[r2SCAN+rVV10] free-standing ZrO₂ slab (parent phase: monoclinic P21/c, orientation: (100), cation layers: 6), adsorbate density 3 H₂O/28 Å² on each face (remark: not checked against measurements): interlayer spacing between cation layers 1 and 2 (numbered from the surface, averaged over both faces) = 2.258 angstrom, interlayer spacing between cation layers 2 and 3 (numbered from the surface, averaged over both faces) = 2.800 angstrom, interlayer spacing between cation layers 3 and 4 (numbered from the surface, averaged over both faces) = 2.264 angstrom
[r2SCAN+rVV10] unsupported (210) nanosheet comprising 5 cationic layers of antipolar Pbca-HfO₂, pristine surface, indexed using lattice parameters 10.0, 5.2 and 5.0 Å (remark: not checked against measurements): out-of-plane distance between metal-ion layers 1 and 2, numbered from the termination with the higher vacuum level = 1.848 angstrom, out-of-plane distance between metal-ion layers 2 and 3, numbered from the termination with the higher vacuum level = 1.600 angstrom, out-of-plane distance between metal-ion layers 3 and 4, numbered from the termination with the higher vacuum level = 2.174 angstrom, out-of-plane distance between metal-ion layers 4 and 5, numbered from the termination with the higher vacuum level = 1.298 angstrom
[r2SCAN+rVV10] t-Hf₀.₅Zr₀.₅O₂ (001) slab in vacuum (P42/nmc, 6 cation layers), indexed on a 3.6 × 3.6 × 5.2 Å cell, Hf and Zr in alternate planes, with 1 × (3 O replaced by 2 N) on each face per 26 Å² cell (remark: not checked against measurements; the film left that phase as it relaxed, and what it became depends on the search): interlayer spacing between cation layers 1 and 2 (numbered from the surface, averaged over both faces) = 2.468 angstrom, interlayer spacing between cation layers 2 and 3 (numbered from the surface, averaged over both faces) = 2.598 angstrom, interlayer spacing between cation layers 3 and 4 (numbered from the surface, averaged over both faces) = 2.620 angstrom